Compound	Space group	System	Theory	Remark	Work function [eV]
CaYS2	P4/mmm	(110) surface, 8.3 Å film	GGA-PBEsol	doubtful	2.27